[EV93] KH4MnO2Cl3 [P-1], S_O (site 2 of 2), 1 out of 8: total magnetic moment per cell = 19.98 μ_B, highest spin magnetic moment among all atomic sites = 4.514 μ_B
[r²SCAN+rVV10] beta-Ge3N4 [P63/m], Cu substituting for Ge, 1 in 18: total magnetic moment per cell = 3 μ_B, highest spin magnetic moment among all atomic sites = 0.861 μ_B
[WC] vanadia [Fdd2], H_i (q = 0), 28 atoms per supercell: total magnetic moment per cell = 1 μ_B, highest spin magnetic moment among all atomic sites = 0.639 μ_B
[mBEEF] Al2In2AsSb3 [Cm], Te_As (next to 3 Al and 1 In), 1 out of 6 (remark: doubtful): total magnetic moment per cell = 0.334 μ_B, highest spin magnetic moment among all atomic sites = 0.018 μ_B
[HSE] zinc-blende SiGe [F-43m], Au_Si, Au doping level: 12.5% (remark: doubtful): total magnetic moment per cell = 0.250 μ_B, highest spin magnetic moment among all atomic sites = 0.034 μ_B
[BEEF-vdW] ZrBaAs2O8 [C2/m], Ge_As, 1 out of 8: total magnetic moment per cell = 1.001 μ_B, highest spin magnetic moment among all atomic sites = 0.629 μ_B
[r²SCAN] AlY3C [Pm-3m], Hg_Al, 1 out of 8 (remark: doubtful): total magnetic moment per cell = 0.455 μ_B, highest spin magnetic moment among all atomic sites = 0.100 μ_B
[GGA-PBEsol] Pd9V2Mg [P4/mmm], Pd_V (q = 0), 48 atoms per supercell (remark: doubtful): total magnetic moment per cell = 0.000 μ_B
[r²SCAN] mcbirneyite (copper(II) orthovanadate), C_O (site 2 of 4), 1 out of 16 (remark: doubtful: the moment doesn't fit the electron count, so bands are partly filled on this k-mesh): total magnetic moment per cell = 3.862 μ_B, highest spin magnetic moment among all atomic sites = 0.652 μ_B
[GGA-PBEsol] scandium orthovanadate [C2/c], In_V, 1 out of 4: total magnetic moment per cell = 2 μ_B, highest spin magnetic moment among all atomic sites = 0.525 μ_B
[r²SCAN+rVV10] Tl3Cs2Br5 [C2/m], Zn_Tl (6-fold site), 1 out of 9: total magnetic moment per cell = 1 μ_B, highest spin magnetic moment among all atomic sites = 0.131 μ_B
[GGA-PBEsol] rhombohedral lanthanum gallium oxide, Eu_La, Eu doping level: 25%: total magnetic moment per cell = 6 μ_B, highest spin magnetic moment among all atomic sites = 6.097 μ_B
[r²SCAN] alpha-dilithium oxide, Pd_Li, 1 out of 32: total magnetic moment per cell = 1 μ_B, highest spin magnetic moment among all atomic sites = 0.607 μ_B
[DFT-LDA] InNbO4 [P2/c], Li substituting for In, 1 in 8: total magnetic moment per cell = 1.999 μ_B, highest spin magnetic moment among all atomic sites = 0.477 μ_B
[GGA-PBEsol] HgB2SnO6 [R-3], neutral B vacancy, 40-atom cell: total magnetic moment per cell = 3 μ_B, highest spin magnetic moment among all atomic sites = 0.768 μ_B
[r²SCAN] Mo2Cu3O9 [P-1], Br_O (site 3 of 9), 1 out of 18 (remark: doubtful): total magnetic moment per cell = 5 μ_B
[GGA-PBEsol] Ga2In4As3Sb3 [P3m1], Va_Sb (q = 0) (site 2 of 3), 36 atoms per supercell (remark: doubtful): total magnetic moment per cell = 0.282 μ_B, highest spin magnetic moment among all atomic sites = 0.018 μ_B
[vdW-DF-cx] Nb6Mg3O11 [P-3m1], Rh_Mg (4-fold site), 1 out of 6: total magnetic moment per cell = 2.984 μ_B, highest spin magnetic moment among all atomic sites = 1.852 μ_B
[B1WC] hexagonal gadolinium(III) oxide, Hf_Gd, 1 out of 12 (remark: doubtful): total magnetic moment per cell = 77 μ_B, highest spin magnetic moment among all atomic sites = 6.834 μ_B
[rVV10] NiC2N2S2 [C2/m], N_S (q = 0), 42 atoms per supercell: total magnetic moment per cell = 11 μ_B, highest spin magnetic moment among all atomic sites = 1.338 μ_B
[GGA-PBEsol] YBiV2O8 [I-4m2], H substituting for O (site 2 of 2), 4.17% H: total magnetic moment per cell = 1 μ_B
[r²SCAN+rVV10] Rb2Sb2SSe3 [P1], I_Se (site 1 of 3), 1 out of 12: total magnetic moment per cell = 1 μ_B, highest spin magnetic moment among all atomic sites = 0.297 μ_B
[vdW-DF2] LiNbO3-type ULiO3, Hg_Li, 1 out of 8: total magnetic moment per cell = 7 μ_B, highest spin magnetic moment among all atomic sites = 1.028 μ_B
[r²SCAN+rVV10] Sn5O6 [P2_1/c], N_O (site 3 of 3), N doping level: 4.17% (remark: doubtful: the moment doesn't fit the electron count, so bands are partly filled on this k-mesh): total magnetic moment per cell = 0.884 μ_B, highest spin magnetic moment among all atomic sites = 0.187 μ_B